Zn2Fe3CrO8 (R-3m)
functional: r2SCAN+U
ΔE<sub>f</sub>: -1.84 eV per atom

monoclinic boron diselenide (P2<sub>1</sub>/c, monoclinic)
functional: r2SCAN+rVV10
ΔE<sub>f</sub>: -0.17 eV per atom

tetragonal Mn<sub>2</sub>RhPb (I-4m2, tetragonal)
functional: DFT-r2SCAN
ΔE<sub>f</sub>: -0.11 eV per atom

Mn2Fe3Ga3 (Pmmm)
functional: DFT-r2SCAN
ΔE<sub>f</sub>: -0.13 eV per atom

In2SnTe (I-42d)
functional: DFT-HSE06
ΔE<sub>f</sub>: -0.21 eV per atom

triclinic LaNiO<sub>2</sub>(O<sub>2</sub>) (P-1, triclinic)
functional: DFT-r2SCAN
ΔE<sub>f</sub>: -1.89 eV per atom

trigonal Sc<sub>3</sub>Co<sub>8</sub>Sn (P3m1, trigonal)
functional: DFT-r2SCAN
ΔE<sub>f</sub>: -0.23 eV per atom

hexagonal Pt<sub>9</sub>Cu<sub>3</sub>B<sub>5</sub> (P-62m, hexagonal)
functional: DFT-r2SCAN
ΔE<sub>f</sub>: -0.25 eV per atom

tetragonal Sr<sub>3</sub>Ga<sub>2</sub>O<sub>6</sub> (I4/mmm, tetragonal)
functional: DFT-r2SCAN
ΔE<sub>f</sub>: -2.65 eV per atom

orthorhombic SrAg<sub>2</sub>GeS<sub>4</sub> (Ama2, orthorhombic)
functional: DFT-r2SCAN
ΔE<sub>f</sub>: -0.88 eV per atom

tetragonal FeZrNbO<sub>6</sub> (P4<sub>2</sub>nm, tetragonal)
functional: r2SCAN+U
ΔE<sub>f</sub>: -2.88 eV per atom

cubic CaCu<sub>3</sub>Sn<sub>4</sub>O<sub>12</sub> (Im-3, cubic)
functional: r2SCAN+U+rVV10
ΔE<sub>f</sub>: -1.78 eV per atom